Simulation summary

formula	symmetry	functional	remark	formation energy [eV per atom]
YNbO4 (yttrium niobate)	P21, no. 4	DFT (PBE)	doubtful: it includes the strain energy of another functional's geometry	-3.06
Ni3In2Sb2	Cm, no. 8	DFT (PBE)	-	-0.18